LuTe3, sheet; DFT-PBE; unit cell dimension a: 4.305 angstrom; avg. NN distance r_NN: 3.085 angstrom; vertical distance between the top and bottom atoms: 9.033 angstrom; average distance d_avg from Lu to the 9 nearest atoms: 3.225 angstrom
gamma-stannous fluoride [P4₁2₁2, tetragonal], substitutional In on the Sn site (In_Sn), 1 in 8; DFT-PBEsol; unit cell dimension a: 5.051 angstrom; cell length c: 8.120 angstrom; average distance from the dopant site to its 4 nearest neighbors: 2.191 angstrom; atomic volume change ΔΩ/Ω_0: -1.510 %
rock-salt cesium chloride, substitutional Rb on the Cs site (Rb_Cs), 1 in 16; DFT-r2SCAN; unit cell dimension a: 6.985 angstrom; average distance from the dopant site to its 6 nearest neighbors: 3.402 angstrom; atomic volume change ΔΩ/Ω_0: -0.991 %
Al₇InSr₂ [C222, orthorhombic], substitutional Ba on the Sr site (Ba_Sr), 16.7% Ba; DFT-r2SCAN; unit cell dimension a: 6.422 angstrom; unit-cell edge length b: 11.28 angstrom; cell length c: 6.405 angstrom; average distance from the dopant site to its 16 nearest neighbors: 3.553 angstrom; atomic volume change ΔΩ/Ω_0: 0.768 %
CdAu₂NaGe₂ [Imm2, orthorhombic]; DFT-PBE; unit cell dimension a: 4.289 angstrom; unit-cell edge length b: 7.156 angstrom; cell length c: 8.187 angstrom; crystal density: 8.915 g/cm^3; avg. NN distance r_NN: 2.748 angstrom; shortest interatomic contact: 2.573 angstrom
HgCd₂SeTe₂ [P3m1, trigonal]; DFT-r2SCAN; unit cell dimension a: 4.549 angstrom; cell length c: 11.11 angstrom
half-Heusler CoMnTe, substitutional Fe on the Co site (Fe_Co), 1 in 8; DFT-PBEsol; unit cell dimension a: 5.766 angstrom; average distance from the dopant site to its 8 nearest neighbors: 2.495 angstrom; atomic volume change ΔΩ/Ω_0: -0.172 %
InAl4P3As2 [Cm], Se substituting for P (next to 4 Al), 1 in 9; DFT-PBE; unit cell dimension a: 6.989 angstrom; unit-cell edge length b: 4.042 angstrom; cell length c: 16.57 angstrom; average distance from the dopant site to its 4 nearest neighbors: 2.585 angstrom; atomic volume change ΔΩ/Ω_0: 1.089 %
Hg₅S₄Te [I4̄m2, tetragonal], substitutional As on the S site (As_S) (site 2 of 2), 25% As; DFT-r2SCAN; unit cell dimension a: 4.216 angstrom; cell length c: 31.82 angstrom; average distance from the dopant site to its 4 nearest neighbors: 2.606 angstrom; atomic volume change ΔΩ/Ω_0: 1.320 %
half-Heusler lithium zinc arsenide [F4̄3m, cubic]; DFT (LDA); unit cell dimension a: 5.796 angstrom; crystal density: 5.024 g/cm^3; avg. NN distance r_NN: 2.510 angstrom; average distance d_avg from As to the 8 nearest atoms: 2.510 angstrom [lab value: a = 5.91 Å (C1), density 4.58 g/cm³ (zincblende)]
gamma-copper(I) chloride; DFT-PBEsol; unit cell dimension a: 5.296 angstrom; crystal density: 4.428 g/cm^3; avg. NN distance r_NN: 2.293 angstrom; average distance d_avg from Cl to the 4 nearest atoms: 2.293 angstrom [lab value: a = 5.41 Å (zincblende (B3), 298 K), density 4.14 g/cm³ (γ, zincblende)]
CuAgLa₂Si₂ [P6̄m2, hexagonal], substitutional Cd on the Ag site (Cd_Ag), 1 in 4; DFT-PBEsol; unit cell dimension a: 4.261 angstrom; cell length c: 8.401 angstrom; average distance from the dopant site to its 3 nearest neighbors: 2.504 angstrom; atomic volume change ΔΩ/Ω_0: 0.841 %
VZrH₄ [R3̄m, rhombohedral]; DFT-PBE; unit cell dimension a: 3.199 angstrom; cell length c: 15.97 angstrom; crystal density: 5.146 g/cm^3; avg. NN distance r_NN: 1.892 angstrom; average distance d_avg from Zr to the 8 nearest atoms: 2.049 angstrom
Sb₂Se₂Te [R3̄m, rhombohedral]; PBE+D3(BJ); unit cell dimension a: 4.110 angstrom; cell length c: 28.59 angstrom [lab value: a = 4.105 Å (tetradymite type)]
PtRu₅ [Pmmn, orthorhombic]; DFT-r2SCAN; unit cell dimension a: 2.724 angstrom; unit-cell edge length b: 12.93 angstrom; cell length c: 4.712 angstrom
CuInSe₂ (copper indium diselenide) [P3m1, trigonal], substitutional Cd on the In site (Cd_In), under +1% of biaxial strain in the (0001) plane (on the ordered crystal's own axes), 11.1% Cd; DFT-PBEsol; unit cell dimension a: 4.108 angstrom; cell length c: 6.688 angstrom; average distance from the dopant site to its 4 nearest neighbors: 2.659 angstrom; atomic volume change ΔΩ/Ω_0: 0.111 %
Ag₅Li₃ [P3m1, trigonal]; DFT-PBE; unit cell dimension a: 2.943 angstrom; cell length c: 18.58 angstrom
NiCoRuGe₆ [Imm2, orthorhombic]; DFT-PBEsol; unit cell dimension a: 3.988 angstrom; unit-cell edge length b: 5.734 angstrom; cell length c: 12.14 angstrom; crystal density: 7.832 g/cm^3; avg. NN distance r_NN: 2.436 angstrom; shortest interatomic contact: 2.412 angstrom
V₃Al₃N₈ [P6̄, hexagonal]; DFT-PBEsol; unit cell dimension a: 8.023 angstrom; cell length c: 3.116 angstrom
NiCo₃GeSi₃ [R3, rhombohedral], substitutional Cu on the Ge site (Cu_Ge), 1 in 4; DFT-PBEsol; unit cell dimension a: 6.243 angstrom; cell length c: 7.782 angstrom; average distance from the dopant site to its 13 nearest neighbors: 2.548 angstrom; atomic volume change ΔΩ/Ω_0: -0.553 %
AlScSb₂ [R3m, rhombohedral]; DFT-PBE; unit cell dimension a: 4.467 angstrom; cell length c: 23.04 angstrom; crystal density: 3.946 g/cm^3; avg. NN distance r_NN: 2.741 angstrom; shortest interatomic contact: 2.703 angstrom
Al4TeSeS2 [Pm]; DFT-PBEsol; unit cell dimension a: 5.779 angstrom; unit-cell edge length b: 3.792 angstrom; cell length c: 9.458 angstrom; crystal density: 3.034 g/cm^3; avg. NN distance r_NN: 2.364 angstrom; average distance d_avg from Al to the 4 nearest atoms: 2.467 angstrom
alpha-Ga₄GeO₈, substitutional Pb on the Ga site (Pb_Ga) (6-fold site), 12.5% Pb; DFT-r2SCAN; unit cell dimension a: 12.56 angstrom; unit-cell edge length b: 3.078 angstrom; cell length c: 9.605 angstrom; average distance from the dopant site to its 6 nearest neighbors: 2.264 angstrom; atomic volume change ΔΩ/Ω_0: 6.294 %
ZnHgSSe [P3m1, trigonal], substitutional P on the Se site (P_Se) (site 2 of 3), 1 in 9; DFT-PBEsol; unit cell dimension a: 4.018 angstrom; cell length c: 20.25 angstrom; average distance from the dopant site to its 4 nearest neighbors: 2.309 angstrom; atomic volume change ΔΩ/Ω_0: -1.029 %